We ran PBEsol on TaGeW2Si2 in Amm2 (on the lattice of HfGeW2Si2) and found that its density of states within about 0.2 eV of the Fermi level is 0.555 states/eV per atom.
We ran vdW-DF-cx on Hf6Ga2C in P4/mmm and found that its density of states within about 0.2 eV of the Fermi level is 0.754 states/eV per atom.
When SrPtIn6 in P4/mmm is calculated with OFR2, the density of states within about 0.2 eV of the Fermi level is 0.327 states/eV per atom.
When Hf2Ir3Ni3 in Pmmm (+0.75% biaxial strain in the (010) plane) is calculated with LDA, the density of states within about 0.2 eV of the Fermi level is 0.886 states/eV per atom.
We ran r2SCAN on Mn4Co5 in I4/mmm and found that its density of states within about 0.2 eV of the Fermi level is 0.433 states/eV per atom, its spin polarisation near the Fermi level is -22.63 %, its shear modulus (Hill average) is 94.76 GPa, its Young's modulus (Hill average) is 234.0 GPa, its elastic constant C11 is 217.5 GPa and its elastic constant C12 is 109.8 GPa.
When MgLa2CoC in P4/mmm (at 6 GPa) is calculated with r2SCAN, the density of states within about 0.2 eV of the Fermi level is 0.658 states/eV per atom.
We ran PBEsol on Pd2NiIn in P4/mmm and found that its density of states within about 0.2 eV of the Fermi level is 0.937 states/eV per atom, its mean Fermi velocity is 2.778 10⁵ m/s, its spin polarisation near the Fermi level is -42.88 %, its shear modulus (Hill average) is 57.57 GPa, its Young's modulus (Hill average) is 155.4 GPa and its elastic constant C11 is 217.7 GPa.
When WC-type WN (+4.5% uniaxial strain along [0001], other dimensions held) is calculated with r2SCAN, the density of states within about 0.2 eV of the Fermi level is 0.544 states/eV per atom, the mean Fermi velocity is 6.937 10⁵ m/s, the energy relative to the unstrained cell is 40.59 meV/atom and the uniaxial stress, positive in tension is 28.33 GPa.
We ran SCAN on ordered SnS1.5Te0.5 in P3m1 and found that its density of states within about 0.2 eV of the Fermi level is 0.204 states/eV per atom.
We ran WC on SrPd5 in F-43m and found that its density of states within about 0.2 eV of the Fermi level is 0.742 states/eV per atom.
When Zr3S4Te2 in P3m1 (at 6 GPa) is calculated with HSE06+D3(BJ), the density of states within about 0.2 eV of the Fermi level is 0.158 states/eV per atom.
When ordered BaMo0.5W0.5O3 in Fm-3m is calculated with HSE06, the density of states within about 0.2 eV of the Fermi level is 0.123 states/eV per atom, the spin polarisation near the Fermi level is -100 % and the largest spin moment on one atom is 2.104 μB.